{"compound": "CaCuGe2", "space_group": "Cmcm", "method": "r2SCAN+rVV10", "adhesion energy per unit area on α-Al2O3(0001) calculated with r2SCAN+rVV10 [J m⁻²]": 1.52}
{"compound": "Hf3Te2 (001) [I4/mmm] deposited on PrNbO4 (110) [C2/c]", "method": "r2SCAN+rVV10", "shortest interatomic distance across the interface [Å]": 3.08, "interface dipole [eV]": 0.160}
{"compound": "LaBO3 (011) [Pnma] deposited on ScAlN2 (100) [Pmc21] [wurtzite (11-20)], fit 2", "method": "r2SCAN+rVV10 with HSE06 band edges", "band offset VBM(LaBO3) − VBM(ScAlN2) [eV]": -3.29, "band offset CBM(LaBO3) − CBM(ScAlN2) [eV]": -0.767}
{"compound": "RbTbSe2 (11-20) [R-3m] deposited on InSe (0001) [P63/mmc], fit 2", "method": "r2SCAN+rVV10", "ideal work of separation (W_sep) [J m⁻²]": 0.266, "shortest interatomic distance across the interface [Å]": 3.27, "interface dipole [eV]": -0.285}
{"compound": "NdSF (001) [P4/nmm] deposited on CaS (100) [Fm-3m]", "method": "r2SCAN+rVV10 with HSE06 band edges", "remark": "4f levels left out", "band offset VBM(NdSF) − VBM(CaS) [eV]": 0.106, "band offset CBM(NdSF) − CBM(CaS) [eV]": -1.24}
{"compound": "R-3m Bi2Te2S(0001) on F-43m ZnS(110)", "method": "r2SCAN+rVV10 with HSE06 band edges", "band offset VBM(Bi2Te2S) − VBM(ZnS) [eV]": 1.07, "band offset CBM(Bi2Te2S) − CBM(ZnS) [eV]": -2.10}
{"compound": "CdTe (110) [F-43m] deposited on NaHoS2 (0001) [R-3m], fit 2", "method": "r2SCAN+rVV10 with HSE06 band edges", "remark": "4f levels left out", "band offset VBM(CdTe) − VBM(NaHoS2) [eV]": -1.02, "band offset CBM(CdTe) − CBM(NaHoS2) [eV]": -2.84}
{"compound": "In0.625Al0.375P/In0.875Al0.125As on InP(001)", "method": "HSE06 with spin–orbit coupling", "band offset CBM(In0.875Al0.125As) − CBM(In0.625Al0.375P) [eV]": -0.795, "band offset VBM(In0.625Al0.375P) − VBM(In0.875Al0.125As) [eV]": -0.542, "calculated bandgap of In0.625Al0.375P [eV]": 1.94, "calculated bandgap of In0.875Al0.125As [eV]": 0.600}
{"compound": "Ho/ZnSe (110) Schottky contact", "method": "r2SCAN with HSE06 band edges", "remark": "this method failed a lab check: a barrier's change between two contacts on one III–V crystal; this method failed a lab check: a barrier's change between two nitrides or other such compounds on Si or Ge; 4f levels left out", "n-type Schottky barrier height [eV]": 0.619, "p-type Schottky barrier height [eV]": 1.67}
{"compound": "Ca2ZnN2 (001) [I4/mmm] deposited on CaBr2 (100) [Pnnm]", "method": "r2SCAN+rVV10", "ideal work of separation (W_sep) [J m⁻²]": 0.208, "shortest interatomic distance across the interface [Å]": 3.11, "interface dipole [eV]": -0.966}
{"compound": "I4/mcm RbN3(100) on P-4m2 CdZnTe2(100) [zincblende (110)], fit 3", "method": "r2SCAN+rVV10 with HSE06 band edges", "band offset VBM(RbN3) − VBM(CdZnTe2) [eV]": -2.15, "band offset CBM(RbN3) − CBM(CdZnTe2) [eV]": 1.88}
{"compound": "GaW on amorphous HfSiO4", "method": "r2SCAN", "remark": "a learned potential made the glass; this method failed a lab check: effective work function on HfO₂", "effective work function [eV]": 4.25}